Simulation summary

| crystal | symmetry | system | functional | computed E$_{gap}$ [eV] |
|---|---|---|---|---|
| SrAgCrTe3 | P21/m | (010) surface, 8.4 Å film | HSEsol | 0.49 |